First-principles data

r2SCAN predicts that ordered W-for-Cu substitution (1 per 16 Cu sites) in copper (Cu) (Fm-3m, No. 225) (Cu₁₅W, no net charge, symmetry Im-3m, stretched along [110], other stresses zero) has a true tensile stress σ at ε = 1% of 1.30 GPa, a true tensile stress σ at ε = 2.5% of 2.90 GPa, a true tensile stress σ at ε = 5% of 4.41 GPa, a true tensile stress σ at ε = 6.2% of 4.65 GPa, a true tensile stress σ at ε = 6.9% of 4.70 GPa and a true tensile stress σ at ε = 7.5% of 4.67 GPa.
PBEsol gives CuBe (Pm-3m) (in tension along [110], other stresses relaxed) (remark: past the first instability in r2SCAN) a true tensile stress σ at ε = 7.5% of 15.4 GPa, a true tensile stress σ at ε = 10% of 19.5 GPa, a true tensile stress σ at ε = 12.5% of 23.2 GPa, a true tensile stress σ at ε = 15% of 26.3 GPa, a true tensile stress σ at ε = 17.5% of 28.7 GPa and a true tensile stress σ at ε = 20% of 30.4 GPa.
PBEsol predicts that ordered Ge-for-Ru substitution (1 per 16 Ru sites) in elemental ruthenium (Ru) (P6₃/mmc, No. 194) (cell formula Ru₁₅Ge, SG P-6m2, charge 0, tensile axis [0001], other σij = 0) has a true tensile stress σ at ε = 1% of 4.98 GPa, a true tensile stress σ at ε = 2.5% of 11.9 GPa, a true tensile stress σ at ε = 5% of 21.8 GPa, a true tensile stress σ at ε = 7.5% of 29.8 GPa, a true tensile stress σ at ε = 10% of 35.0 GPa and a true tensile stress σ at ε = 11.2% of 35.8 GPa.
RPBE predicts that gallium(III) antimonide (GaSb) (F-43m, No. 216) (stretched along [110], otherwise unconstrained) has a true tensile stress σ at ε = 30% of 7.32 GPa.
RPBE predicts that tungsten monocarbide (WC) (P-6m2, No. 187) (WC structure, strained along the (11-20) normal, in-plane lattice vectors fixed) has a true tensile stress σ at ε = 18% of 65.2 GPa, a true tensile stress σ at ε = 21% of 68.4 GPa, a true tensile stress σ at ε = 24% of 70.3 GPa, a true tensile stress σ at ε = 27% of 70.9 GPa, a true tensile stress σ at ε = 30% of 70.4 GPa and a true tensile stress σ at ε = 33% of 69.2 GPa.
PBEsol predicts that an ordered alloy with Se on 1 of 16 Mo sites in Mo (Im-3m) (neutral Mo15Se cell of symmetry Pm-3m, in tension along [100], other stresses relaxed) has a true tensile stress σ at ε = 13.8% of 24.0 GPa and a true tensile stress σ at ε = 15% of 22.9 GPa.